Calculated properties

Q: What does DD-r2SCANH with spin-orbit coupling give for rhombohedral Tl2ICl (space group R-3m, #166)?
A: The DD-r2SCANH minimum direct gap minus fundamental gap is 0.00 eV.